La$_2$PdSi$_3$ (#25), +2% biaxial strain parallel to (001)
functional: HSE06
theoretical bandgap: 0.00 eV

Ag2CdGeO4 (I-4)
functional: BLYP
theoretical bandgap: 0.00 eV

TaV$_3$CN (#44)
functional: HSEsol+SOC
theoretical bandgap: 0.00 eV

Ta3As (Pm-3n), on the lattice of V3As
functional: HSEsol
theoretical bandgap: 0.00 eV

Ag$_2$CdGeS$_2$Te$_2$ (#42)
functional: r²SCAN+rVV10
theoretical bandgap: 0.00 eV

Ru$_2$CuAl$_3$ (#65)
functional: HSE06
theoretical bandgap: 0.00 eV

aluminum nitride (AlN) (#225), shear strain of +2.4% between the [110] and [001] directions
functional: LDA
theoretical bandgap: 4.32 eV
lab value: unstrained AlN (hexagonal): band gap = 6.2 eV (300 K, direct)

ordered TaW$_{0.5}$Mo$_{0.5}$ (#225)
functional: rSCAN
theoretical bandgap: 0.00 eV